{"formula": "α-quartz SiO2(0001) with 9.7 geminal silanols per nm² and an OH-for-Cl exchange density of 9.7 nm⁻²", "case": "one impact of a neutral 50 eV Ar atom, incident at 90° to the surface plane, undeflected path 1.93 Å from Cl and 0.54 Å from O, respectively 0.7 Å above and 1.4 Å below the highest host atom, depth positive below that atom, target temperature 0 K", "xc": "r2SCAN molecular dynamics", "remark": "one trajectory, not a mean", "projectile kinetic energy Ek at time 26.5 fs [eV]": 33.68, "projectile kinetic energy Ek at time 30.4 fs [eV]": 18.63, "projectile kinetic energy Ek at time 78.4 fs [eV]": 2.26, "projectile kinetic energy Ek at time 226.3 fs [eV]": 0.69, "projectile kinetic energy Ek at time 423.1 fs [eV]": 0.54, "projectile kinetic energy Ek at time 588.7 fs [eV]": 0.04}
{"formula": "F-exchanged β-Si3N4(0001) (6.0 NH2 and 6.0 NH per nm², 4.0 NH2→F exchanges per nm²)", "case": "one impact of a neutral 25 eV Ar atom, perpendicular impact on a slab at 0 K, lateral offsets of 1.43 Å from F lying 0.2 Å below the uppermost host atom and 1.64 Å from H lying 0.8 Å below it, depth negative above that atom", "xc": "r2SCAN molecular dynamics", "remark": "one trajectory, not a mean", "projectile kinetic energy Ek at time 41.9 fs [eV]": 1.40, "projectile kinetic energy Ek at time 64.4 fs [eV]": 1.48, "projectile kinetic energy Ek at time 120.1 fs [eV]": 1.04, "projectile kinetic energy Ek at time 165.5 fs [eV]": 1.93, "projectile kinetic energy Ek at time 202.3 fs [eV]": 2.67, "projectile kinetic energy Ek at time 237 fs [eV]": 2.71}
{"formula": "Cl-covered Cu(111) (9.1 Cl nm⁻², added to the bare surface)", "case": "one impact of a neutral 35 eV Ar atom, normal incidence, aimed at a point 0.1 Å from the middle of the widest gap between the top atoms, trajectory passing 0.09 Å from a Cu atom 0.5 Å below the top and 1.39 Å from a Cu atom 2.5 Å below the top, slab at 0 K, depth measured down from the host's highest atom, negative above it", "xc": "r2SCAN molecular dynamics", "remark": "one trajectory, not a mean", "projectile kinetic energy Ek at time 1 fs [eV]": 35.06, "projectile kinetic energy Ek at time 6 fs [eV]": 35.02, "projectile kinetic energy Ek at time 11 fs [eV]": 34.82, "projectile kinetic energy Ek at time 16 fs [eV]": 33.79, "projectile kinetic energy Ek at time 21.4 fs [eV]": 20.90, "projectile kinetic energy Ek at time 23.9 fs [eV]": 5.60}
{"formula": "hydroxylated monoclinic HfO2(-111) with 2.3 terminal OH and 2.3 bridging OH per nm², after 3.1 exchanges per nm² of OH for Cl", "case": "one impact of a neutral 25 eV Ar atom, θ = 0°, aim point 0.1 Å from the topmost Hf atom, impact parameters 1.87 Å to O at the top and 0.10 Å to Hf at 1.0 Å below the top, T = 0 K, at peak force on the projectile", "xc": "r2SCAN molecular dynamics", "remark": "the total energy wasn't well conserved; one trajectory, not a mean", "kinetic energy of the projectile [eV]": 1.29}